Calculated properties

When Mg6NiAg5 (Immm, orthorhombic) is calculated with r²SCAN, the reflectance at a wavelength of 450 nm is 79 %, the reflectance at a wavelength of 550 nm is 74 %, the reflectance at a wavelength of 633 nm is 68 % and the reflectance at a wavelength of 650 nm is 68 %.
We ran r²SCAN on LaYAu2Ga2 (P-3m1, trigonal) and found that its reflectance at a wavelength of 450 nm is 42 %, its reflectance at a wavelength of 550 nm is 49 %, its reflectance at a wavelength of 633 nm is 53 % and its reflectance at a wavelength of 650 nm is 52 %.
When BaAg2As2 (I4/mmm) is calculated with r²SCAN, the reflectance at a wavelength of 450 nm is 38 %, the reflectance at a wavelength of 550 nm is 44 %, the reflectance at a wavelength of 633 nm is 46 % and the reflectance at a wavelength of 650 nm is 45 %.
When ordered CaGe0.5Si0.5 (Amm2, orthorhombic) is calculated with r²SCAN, the reflectance at a wavelength of 450 nm is 43 %, the reflectance at a wavelength of 550 nm is 41 %, the reflectance at a wavelength of 633 nm is 34 % and the reflectance at a wavelength of 650 nm is 33 %.
We ran r²SCAN on CaHfNbIr2 (I-4m2) and found that its reflectance at a wavelength of 450 nm is 40 %, its reflectance at a wavelength of 550 nm is 40 %, its reflectance at a wavelength of 633 nm is 44 % and its reflectance at a wavelength of 650 nm is 46 %.
When ordered BaGe0.5Si0.5 (P21/m, monoclinic) is calculated with r²SCAN, the reflectance at a wavelength of 450 nm is 42 %, the reflectance at a wavelength of 550 nm is 38 %, the reflectance at a wavelength of 633 nm is 39 % and the reflectance at a wavelength of 650 nm is 40 %.
When Zn7Al3 (C2/m, monoclinic) is calculated with r²SCAN, the reflectance at a wavelength of 450 nm is 81 %, the reflectance at a wavelength of 550 nm is 72 %, the reflectance at a wavelength of 633 nm is 89 % and the reflectance at a wavelength of 650 nm is 92 %.
We ran r²SCAN on Ba3PtAg2 (P2/m, monoclinic) and found that its reflectance at a wavelength of 450 nm is 31 %, its reflectance at a wavelength of 550 nm is 35 %, its reflectance at a wavelength of 633 nm is 43 % and its reflectance at a wavelength of 650 nm is 45 %.
We ran r²SCAN on Ca3Au (Cmcm, orthorhombic) and found that its reflectance at a wavelength of 450 nm is 64 %, its reflectance at a wavelength of 550 nm is 71 %, its reflectance at a wavelength of 633 nm is 70 % and its reflectance at a wavelength of 650 nm is 69 %.
When ordered SrMg0.5Zn1.5 (Imm2, orthorhombic) is calculated with r²SCAN, the reflectance at a wavelength of 450 nm is 62 %, the reflectance at a wavelength of 550 nm is 69 %, the reflectance at a wavelength of 633 nm is 72 % and the reflectance at a wavelength of 650 nm is 72 %.
We ran r²SCAN on Ti2Ir3Pt3 (Pmmm) and found that its reflectance at a wavelength of 450 nm is 65 %, its reflectance at a wavelength of 550 nm is 64 %, its reflectance at a wavelength of 633 nm is 63 % and its reflectance at a wavelength of 650 nm is 62 %.
We ran r²SCAN on BaAu5Ga3 (Cmcm, orthorhombic) and found that its reflectance at a wavelength of 450 nm is 57 %, its reflectance at a wavelength of 550 nm is 63 %, its reflectance at a wavelength of 633 nm is 66 % and its reflectance at a wavelength of 650 nm is 67 %.
We ran r²SCAN on La2ZnSi3 (P-6m2, hexagonal) and found that its reflectance at a wavelength of 450 nm is 50 %, its reflectance at a wavelength of 550 nm is 51 %, its reflectance at a wavelength of 633 nm is 54 % and its reflectance at a wavelength of 650 nm is 54 %.
When ScRhIrZn (Pmmm, orthorhombic) is calculated with r²SCAN, the reflectance at a wavelength of 450 nm is 51 %, the reflectance at a wavelength of 550 nm is 51 %, the reflectance at a wavelength of 633 nm is 49 % and the reflectance at a wavelength of 650 nm is 49 %.
We ran r²SCAN on Ca5In4Ge (P4/mmm, tetragonal) and found that its reflectance at a wavelength of 450 nm is 52 %, its reflectance at a wavelength of 550 nm is 60 %, its reflectance at a wavelength of 633 nm is 70 % and its reflectance at a wavelength of 650 nm is 71 %.
When Ba2Mg3Ga2 (C2/m, monoclinic) is calculated with r²SCAN, the reflectance at a wavelength of 450 nm is 52 %, the reflectance at a wavelength of 550 nm is 54 %, the reflectance at a wavelength of 633 nm is 50 % and the reflectance at a wavelength of 650 nm is 49 %.